Computed values

Calculations on a Pb-for-Ga substitution (Pb_Ga) (site 1 of 3) in ordered Ga0.375Al0.625P (No. 160) (1 in 9) with GGA-PBEsol (remark: doubtful) yield a net spin magnetization integrated over the cell of 0.249 μB and a largest local magnetic moment (spin contribution) of 0.029 μB.

Calculations on a Bi-for-Te substitution (Bi_Te) in CaYCuSTe2 (No. 63) (1 in 12) with HSE (remark: doubtful) yield a calculated maximum gap around the Fermi energy of 0.393 eV, a net spin magnetization integrated over the cell of 0.250 μB and a largest local magnetic moment (spin contribution) of 0.056 μB.

With HSE, we obtain for Rb2In2As2O (C2/m) an E_f of -0.82 eV per atom.

With SCAN+rVV10, we obtain for a neutral Ga-on-In antisite (Ga_In) (site 1 of 4) in In4Ga2Se5S (No. 156) (36-atom cell) a calculated maximum gap around the Fermi energy of 0.729 eV and a calculated gap between the highest occupied and lowest unoccupied levels of 0.729 eV.

Calculations on a (001) slab of IrCo (No. 141) (9.3 Å film) with HISS yield a calculated band gap of 0.00 eV.

With GGA-PBEsol, we obtain for a (11-20) slab of ordered ScSe0.5S0.5 (No. 194) (5.5 Å film) a N(E) within ~0.4 eV of EF of 0.571 states/eV per atom.

Calculations on an isolated sheet of InGa5Te4S2 (No. 8) (2 layers) with rVV10 (remark: doubtful) yield an electron affinity of 4.47 eV.

With r²SCAN, we obtain for BaZnSeS (No. 10) a cell volume per atom of 33.6 Å3/atom.

Calculations on the (001) surface of Co8In (I4/mmm) (5.3 Å film) with HSE (remark: doubtful: the cells may be in different spin or electronic states, so their differences needn't come from the stated change) yield a WF of 4.07 eV.

Calculations on a (100) slab of CaAl2Se4 (No. 97) (7.4 Å film) with GGA-PBEsol yield an electron affinity of 3.26 eV.

Calculations on a Cl-for-Te substitution (Cl_Te) (site 2 of 3) in ordered Cd0.5Hg0.5Se0.5Te0.5 (No. 1) (1 in 9) with HSE yield a calculated maximum gap around the Fermi energy of 0.442 eV and a calculated gap between the highest occupied and lowest unoccupied levels of 0.000 eV.

With LAK, we obtain for ordered Pb2CdSe2.5Te0.5 (No. 164) a me* of 0.19 mₑ.

Calculations on a neutral missing Sb atom (v_Sb) (next to 4 Ag and 2 Sn) in AgSn4Sb5 (No. 139) (50-atom cell) with r²SCAN (remark: doubtful: the cells may differ in a second way, such as a distortion that only some of them made, so their differences needn't come from the stated change) yield a mean outward NN displacement Δr around the defect of 0.100 Å and a largest host-atom relaxation distance of 0.328 Å.

Calculations on Ni10Sn3 (No. 176) with MS0 yield a N(E) within ~0.4 eV of EF of 1.108 states/eV per atom.

With HSE, we obtain for a (11-20) slab of ordered SrZnGe0.5Sn0.5 (No. 187) (4.5 Å film) (remark: doubtful: this k-mesh is coarse for a metal) an E_vac − E_VBM of 3.37 eV.

With HSE, we obtain for a (010) slab of LaYFe2CGe2 (No. 8) (8.0 Å film) a calculated band gap of 0.00 eV.

With r²SCAN, we obtain for YPd8Cu4 (No. 12) a lattice constant a of 10.13 Å, a unit-cell parameter b of 8.838 Å and a c of 4.950 Å.

Calculations on a neutral V interstitial in Ta3NbV2C3 (Cm) (27-atom cell, from the pure elements) with HSE (remark: doubtful: it includes the strain energy of another functional's geometry) yield an E_form of 3.91 eV.

Calculations on a (110) slab of Tl2HgBr4 (No. 12) (8.4 Å film) with AM05 yield a specific surface energy of 0.13 J/m^2.

Calculations on a C-for-P substitution (C_P) in Ba2ScP2 (No. 15) (1 in 12) with GGA-PBEsol yield an energy of substitution of 3.22 eV.

With r2SCAN-L, we obtain for a Si-for-Ga substitution (Si_Ga) in Ni3Ga2Al (No. 164) (1 in 12) a N(E) within ~0.4 eV of EF of 0.422 states/eV per atom.

With GGA-PBEsol, we obtain for PtAg (Pmmn) a calculated band gap of 0.00 eV.

With HISS, we obtain for Fe3Co5 (No. 139) a net magnetic moment μ of 2.38 Bohr magnetons per atom.

With GGA-PBEsol, we obtain for Ag6InAu (No. 25) a N(E) within ~0.4 eV of EF of 0.278 states/eV per atom and a mixing enthalpy with respect to Pmmn Ag3In and Pmmn Ag3Au of -3.093 meV per atom.